First-principles data

Task: estimate the r2SCAN+rVV10 with HSE06 band edges result for PrScO₃ (101) on an AgCuS (110) substrate, fit 2 (remark: 4f levels left out).
Answer: valence-band edge of PrScO₃ above that of AgCuS -1.80 eV and conduction-band edge of PrScO₃ above that of AgCuS 3.13 eV

Task: estimate the r2SCAN+rVV10 with HSE06 band edges result for LiCl (100) on a Lu₂O₃ (100) substrate.
Answer: valence-band edge of LiCl above that of Lu₂O₃ -0.761 eV and conduction-band edge of LiCl above that of Lu₂O₃ 1.42 eV

Q: What does r2SCAN+rVV10 with HSE06 band edges give for AlAs (110) on a RbHoSe₂ (11-20) substrate, fit 3 (remark: 4f levels left out)?
A: The valence-band edge of AlAs above that of RbHoSe₂ is 0.650 eV and the conduction-band edge of AlAs above that of RbHoSe₂ is 0.0660 eV.

Task: estimate the r2SCAN+rVV10 with HSE06 band edges result for Sr₂TiO₄ (001) on a PbSe (100) substrate.
Answer: valence-band edge of Sr₂TiO₄ above that of PbSe -1.65 eV and conduction-band edge of Sr₂TiO₄ above that of PbSe 1.57 eV